Simulation summary

## non-crystalline O0.6Al0.4, Ti_Al center
HSE06 results
remark: this method failed its lab check; a learned potential made the glass
standard deviation of the (+1/0) charge transition level above the VBM across sites: 0.35 eV
standard deviation of the (0/-1) charge transition level above the VBM across sites: 0.29 eV

## non-crystalline O0.7143Ta0.2857, O_i center
HSE06 results
remark: this method failed its lab check; a learned potential made the glass
standard deviation of the (+1/0) charge transition level above the VBM across sites: 0.29 eV
standard deviation of the (0/-1) charge transition level above the VBM across sites: 0.25 eV
standard deviation of the (-1/-2) charge transition level above the VBM across sites: 0.19 eV
standard deviation of the (0/-2) charge transition level above the VBM across sites: 0.21 eV
standard deviation of the (+1/-2) charge transition level above the VBM across sites: 0.20 eV